Computed values

In1 Mg3 Zn2, (110) slab, ≈9-Å-thick layer with the outermost Mg substituted by Ag, indices in the ordered crystal's lattice basis | SG4 (remark: doubtful) | density of states within about 0.2 eV of the Fermi energy: 0.424 states/eV per atom
Au5Sn2Sb2 (C2/m), (010) surface, 8.9 Å film | DFT-PBEsol | density of states within about 0.2 eV of the Fermi energy: 0.447 states/eV per atom
In1 Sn2 Y2 (P4/mbm, no. 127), (100) surface, film thickness 3.9 Å | DFT-r2SCAN (remark: doubtful) | density of states within about 0.2 eV of the Fermi energy: 0.809 states/eV per atom
Ca1 Cu1 In2 (Cmcm, no. 63), (010) surface, film thickness 10.6 Å | DFT-HSE06 | density of states within about 0.2 eV of the Fermi energy: 0.305 states/eV per atom
Ca2 In1 Ir2 Sn3 (Cm, no. 8), (010) surface, film thickness 6.5 Å | DFT-r2SCAN (remark: doubtful) | density of states within about 0.2 eV of the Fermi energy: 0.651 states/eV per atom
Mg2Rh2Si (P4/mbm), (100) surface, 12.1 Å film | DFT-r2SCAN | density of states within about 0.2 eV of the Fermi energy: 0.534 states/eV per atom
In2 Pd2 Sc1 (P3̄m1, no. 164), (0001) surface, film thickness 10.9 Å | WC | density of states within about 0.2 eV of the Fermi energy: 0.379 states/eV per atom
C3 Nb2 Zr2 (R3̄m, no. 166), (112̄0) surface, film thickness 8.0 Å | DFT-PBEsol | density of states within about 0.2 eV of the Fermi energy: 0.640 states/eV per atom
Au6 Cu5 In1, (001) slab, thickness ≈ 13 Å, indexed as {110} in the underlying cubic cell | WC | density of states within about 0.2 eV of the Fermi energy: 0.278 states/eV per atom
Al1 C1 Nb1 Zr1 (P6̄m2, no. 187), (112̄0) surface, film thickness 4.8 Å | r2SCAN+rVV10 | density of states within about 0.2 eV of the Fermi energy: 0.575 states/eV per atom
Hf3NbCN2 (Imm2), (010) surface, 6.8 Å film | vdW-DF-cx | density of states within about 0.2 eV of the Fermi energy: 0.400 states/eV per atom
Cl6 Cs2 Fe1 Li1, (110) slab, thickness of about 14 Å, with substitution of the outermost Cl by I | DFT-PBEsol | density of states within about 0.2 eV of the Fermi energy: 0.648 states/eV per atom | near-E_F spin polarization: -92.75 % | maximum spin magnetic moment on a single atom: 3.770 μ_B